Calculated properties

[rSCAN] RuRh (P4/mmm) (remark: doubtful: it includes the strain energy of another functional's geometry): mixing enthalpy (reference states: Rh and Ru, both in space group Fm3̄m) = 6.009 meV atom⁻¹